Calculated properties

r2SCAN+rVV10 predicts that the etch step (*O)2SiF2 + HF(g) + H2O(g) → (*O)SiF3 + *OH + H2O(g) (HF breaking the Si-O back bond, with H2O as the proton's relay; once the site has reacted with 2 HF) on bare α-quartz SiO2(0001), dangling bonds closed as Si–O–Si bridges (computational cell spanning 1.44 nm² in the surface plane) (remark: this method missed its lab check on barriers; a better way to the gas may need less) has an overall energy barrier (largest increase from any state to a subsequent one, including desorption) of 0.65 eV. r2SCAN+rVV10 on rescaled PBEsol geometries gives the step edge parallel to [1-10] between (110) terraces of iridium (space group Fm-3m) (obtained from the unreconstructed stepped (3 3 -1) surface with single-layer steps and 5.8 Å terraces) (remark: rough, as it depends on the slab's thickness; such dipoles came out smaller than the few measured ones) a step dipole per period along the edge (positive values lower the work function) of -0.053 D. HISS predicts that an iridium-for-gallium substitution in zincblende gallium phosphide (space group F-43m) (total magnetic moment 1 μB for q = +1 and 0 μB for q = 0) (remark: the spin is unsure; a lower electronic state was found; such values missed their lab check) has a lattice relaxation energy in charge state +1, starting from the relaxed structure of charge state 0 of 0.27 eV, a SHR in charge state +1, from the geometry of charge state 0 of 26, an effective mode energy in charge state +1, one-dimensional +1/0 configuration coordinate of 10 meV, a lattice relaxation energy in charge state 0, starting from the relaxed structure of charge state +1 of 0.27 eV, a SHR in charge state 0, from the geometry of charge state +1 of 18 and an effective mode energy in charge state 0, one-dimensional +1/0 configuration coordinate of 14 meV. RPBE gives a single Ta adatom at an A step (with a square microfacet) of Al(111) (remark: the same calculation in r2SCAN+rVV10 missed its lab check on barriers; the adatom is metastable, as it's lower once it enters or rearranges the surface; it may sink or react before it hops) a migration barrier on the upper terrace, by hopping of 0.135 eV, an edge-diffusion activation barrier at the lower step edge (hop mechanism) of 0.439 eV, an activation energy for step descent via the exchange mechanism, starting at the upper edge of 0.046 eV and an Ehrlich–Schwoebel barrier for exchange (step-descent saddle energy minus terrace saddle energy) of -0.374 eV. LAK with a full core hole on r2SCAN geometries gives an O atom (neighbours Ga at 1.86 Å (which has 4 O), Zn at 2.07 Å (4 O), Zn at 2.19 Å (4 O), In at 2.20 Å (5 O); 2.89 Å from the defect) at an O vacancy (charge 0; the missing O was bonded to 1 In, 1 Ga and 2 Zn; nearest metals Zn at 1.8 Å, In at 1.9 Å, Zn at 1.9 Å, Ga at 2.5 Å and Zn at 3.4 Å) in amorphous In-Ga-Zn-O (In:Ga:Zn = 1:1:2) (broadened by 1 eV, energy scale aligned to the experimental peak of ZnO) (remark: not checked against measurements; a learned potential made the glass) an absolute height of the 1st of 2 peaks in the oxygen K-edge absorption spectrum of 1.28 Mb and an O K-edge XANES peak height (absolute cross section, 2nd of 2 peaks) of 1.02 Mb. HSE06 on r2SCAN geometries predicts that an O vacancy holding one H (charge 0; as H on metal; the missing O was bonded to 1 In and 2 Ga; nearest metals Ga at 1.8 Å, Ga at 1.9 Å, In at 2.5 Å, In at 3.3 Å and Ga at 3.4 Å) in a-In-Ga-O (cation ratio In:Ga = 1:2) (remark: not checked against measurements; a learned potential made the glass; this form is never the stable one in HSE06) has a root-mean-square width of the entire electron spin resonance spectrum arising from indium, gallium and hydrogen hyperfine interactions of 118.0 mT, a second-moment width √M2 of the full In, Ga and H ESR hyperfine envelope omitting the nucleus with the largest share of M2 of 74.8 mT and a fractional spin participation ratio in a supercell of approximately 180 atoms of 0.039. LC-ωPBE-D3(BJ)/SMD//B3LYP-D4 gives Ga-N bond oxidation in an aqueous medium with H2O2 as the oxidizing agent (GaN represented by a Ga(OH)2(H2O)-NH2 cluster) (1 M etchant, +3 explicit H2O, multi-step oxidation) (remark: this method missed its lab check; includes the metal's uptake of water; the metal may hold too few waters) a first transition-state Gibbs energy referenced to infinitely separated reactants (gallium–oxygen bond formation and 2 hydrogen transfers, 25 °C) of 56.4 kJ/mol. rev-vdW-DF2 gives SiH3Cl adsorbed on Si-terminated tetragonal MoSi2(112) precovered with 1.8 C6H6 per nm² (1.65 nm² cell) a Si–H bond length in the adsorbate of 1.49 Å and a Si–Cl bond length in the adsorbate of 2.08 Å. RPBE ΔSCF on r2SCAN+rVV10 geometries predicts that a C atom (bonded to H, 2 C and Hf; C-C 1.40 to 1.43 Å, C-Hf 2.50 Å; one of 3 alike) of intact adsorbed Hf(MeCp)2Me(OMe) on pristine ruthenium (0001) substrate (adsorbed at a surface density of 0.63 × 10¹⁴ per cm²) (remark: not checked against measurements; partly dissociated, with a bond stretched by over 18%; at best metastable, as a reacted form is lower) has a core-level C 1s binding-energy shift (relative to C bonded to H, 2 C and Hf in gaseous Hf(MeCp)2Me(OMe), a weighted mean over 8 such atoms, after adding the adsorbate-free surface's work function) of -0.41 eV. rev-vdW-DF2//r2SCAN+rVV10 gives the reaction Mg* + 2 F* + PEt3(g) → Mg vacancy + MgF2(PEt3)(g) at a top Mg atom (originally bonded to 5 F) on (110) facet of MgF2 (simulation cell with a 1.58 nm² cross-section parallel to the surface) (remark: not checked against measurements) an overall energy of reaction per atom etched of 4.32 eV. r²SCAN predicts that Sb at the Σ3 (112)[1-10] symmetric tilt grain boundary in bcc Mo (one solute atom per 0.73 nm²) (remark: only its sign was checked against measurements) has a free-surface minus interface segregation energy per solute atom (Rice-Wang, negative = embrittling), with the most stable site on either fracture surface of -2.92 eV and a change in work of separation per unit area (solute at its most stable site on either fracture surface) of -0.64 J m-2. HSE06 gives a Si atom (bonded to 3 N at 1.75 to 1.85 Å and 2 Si at 2.28 to 2.48 Å; 1.3 Å from the defect's centre; 4.7 Å into the amorphous Si3N4 from the interface at the N face (000-1) of Al0.25Ga0.75N) at an N vacancy (charge -1; 5.3 Å into the amorphous Si3N4 from the interface at the N face (000-1) of Al0.25Ga0.75N) in a stack of Si3N4/Al0.25Ga0.75N structure with polar interfaces (remark: one small model of the interface) a ground-state intrinsic atomic orbital (IAO) charge on the silicon atom of 0.90 e. DD-r2SCAN + one-dimensional multiphonon theory with HSE06 coupling gives a complex of a sulfur-for-carbon substitution and a vacancy on the carbon sublattice in 4H-silicon carbide (on a hexagonal C lattice site and a quasi-cubic C lattice site, respectively, total spin moment 0 μB in the +2 charge state and 1 μB in the +1 charge state) (remark: from an extrapolated curve; other routes probably dominate; such values missed their lab check badly, and real capture can be far faster) a direct MPE electron capture cross section at room temperature (initial charge +2) of 6.8e-20 cm². r2SCAN with semicore states gives an O atom (bonded to 3 Ga at 1.84 to 2.04 Å) (the higher in coupling of 2 such) in am-Ga2O3 (undefected host, quenched structure no. 7) (remark: such values missed their lab check; a learned potential made the glass) an electric quadrupole coupling constant C_Q of the O-17 nucleus of 6.86 MHz. PBEsol on r2SCAN geometries predicts that bismuth diffusion via vacancies in zirconium nitride (space group Fm-3m) (substitutional on the N site, paired with V_N) (remark: not checked against measurements) has a binding energy of the solute–vacancy pair (positive values mean binding) of 0.18 eV. HSE06 on r2SCAN geometries predicts that an O atom (bonded to 4 Zn; 2.86 Å from the defect) at an O vacancy holding one H (charge +1; as H on metal; the missing O was bonded to 2 In and 2 Zn; nearest metals Zn at 2.0 Å, In at 2.2 Å, Zn at 2.3 Å, In at 2.4 Å and In at 2.8 Å) in a-In-Zn-O (cation ratio In:Zn = 1:5) (remark: such values missed their lab check; a learned potential made the glass; the sign means little, as η is near 1) has an electric quadrupole coupling constant C_Q of the O-17 nucleus of -2.32 MHz.